DFT results

r²SCAN on r²SCAN+rVV10 geometries gives an N atom (bonded to N and C, and to Hf of the surface) of intact adsorbed benzotriazole on clean m-HfO<sub>2</sub>(-111) (surface coverage 0.76 nm⁻²) (remark: at best metastable, as a reacted form is lower) an initial-state Bader charge of N (no core hole) of -0.70 e.

r²SCAN on r²SCAN+rVV10 geometries gives a surface N atom (bonded to H and 3 Ti, and to Ti of the adsorbate; 0.1 Å above the adsorbate-free surface's top heavy atom; one of 2 alike) beside the adsorbed product of the step N-TiCl3* + H → N-TiCl2* + HCl (earlier: TiCl4 binds at N-H and loses Cl as HCl) on (111) surface of TiN with a full NH overlayer where the next nitrogen layer would lie (surface coverage 1.08 nm⁻²) (remark: an idealized termination; the product may have lower forms) an initial-state Bader charge of N (no core hole) of -1.59 e and a Q<sub>Bader</sub> of N (final state, incl. core-hole charge) of -1.40 e.